Calculated properties

MACE-MPA-0 (machine-learned potential) predicts that BaFe2NSi2 [I4/mmm] has an atomic volume of 16 Å³ per atom. r²SCAN-L gives Al2AsP [R-3m] a formation enthalpy of -0.3 eV/atom. AM05 predicts that CsNa2RbS2 [P4mm] has a computed minimum direct energy gap of 2.474 eV. rigid-ion Morse (force field) gives GeMg6O8 [Fm-3m] (at 6 GPa) an atomic volume of 10 Å³ per atom. HSE predicts that AgBr3INa3 [Cm] has a formation enthalpy of -1.3 eV/atom. r²SCAN predicts that O4SbTa [Cmc21] has a computed band-gap energy of 3.1 eV. Experimentally, O4SbTa (phase not stated) has a band gap of 3.7 eV (powder). HSE predicts that CsAuF6 [R-3] (-3% biaxial strain in the (10-10) plane, other dimensions held) has a computed band-gap energy of 4.5 eV. HSEsol+SOC gives ScNi2Al [P4/mmm] a near-Fermi-level density of states (DOS, window half-width ≈ 0.2 eV) of 0.406 states/eV per atom and a Fermi velocity averaged over the Fermi surface of 6.488 10⁵ m/s. PBEsol+U predicts that Eu2FeH6 [Fm-3m] (+1% biaxial strain in the (001) plane) (remark: without LO-TO splitting) has a top zone-centre optical mode of 1657 cm^-1. GGA-PBEsol predicts that rubidium bisulfide [Cmcm] (-1% biaxial strain in the (001) plane) has an atomic volume of 24 Å³ per atom. HISS predicts that F4SbTl [C2] (+2% biaxial strain in the (001) plane) has a computed minimum direct energy gap of 5.854 eV. PET-OMat-S (machine-learned potential) gives Co3PtSi4 [R3] (remark: without LO-TO splitting) a top zone-centre optical mode of 393 cm^-1. rVV10 predicts that SSeTi [P21/m] has a near-Fermi-level density of states (DOS, window half-width ≈ 0.2 eV) of 0.241 states/eV per atom. r²SCAN predicts that Co3Hf2Ir [R-3m] has a density of 13.77 g cm⁻³, a ⟨d_NN⟩ of 2.575 Å and a mean distance between the hafnium site and the 16 closest atoms of 2.967 Å. HSE gives barium trisulfide [Aea2] (remark: without LO-TO splitting) a top zone-centre optical mode of 506 cm^-1. MS-B86bl predicts that C4Ge7Sn [P3m1] (+1% uniaxial strain along [11-20]) has a near-Fermi-level density of states (DOS, window half-width ≈ 0.4 eV) of 0.144 states/eV per atom. AM05 gives AuSbSr [P-6m2] a compression modulus of 54 GPa. DFT-LDA predicts that AgCuHgPbTe4 [I-4] has an atomic volume of 31 Å³ per atom. MS2 gives CaSb2 [Cmcm] (remark: doubtful) a near-Fermi-level density of states (DOS, window half-width ≈ 0.2 eV) of 0.327 states/eV per atom. r²SCAN predicts that FeGaMnNi [F-43m] (at 2.5 GPa) has a near-Fermi-level density of states (DOS, window half-width ≈ 0.2 eV) of 0.554 states/eV per atom, a Fermi velocity averaged over the Fermi surface of 2.095 10⁵ m/s, a spin polarization near E_F of 66.91 % and a maximum atom-resolved spin moment of 3.147 Bohr magnetons. r²SCAN predicts that AlBeCuSe3 [Cm] has a θ_D from the mean sound velocity of 346.1 K. HSE gives Cd2Y [Fd-3m] a near-Fermi-level density of states (DOS, window half-width ≈ 0.2 eV) of 0.616 states/eV per atom. HLE17 gives TiNH [F-43m] (+3% shear strain between [001] and [110]) a computed minimum direct energy gap of 0.917 eV. MACE-MPA-0 (machine-learned potential) gives Cd2HgMgS4 [Pmm2] a formation enthalpy of -0.7 eV/atom.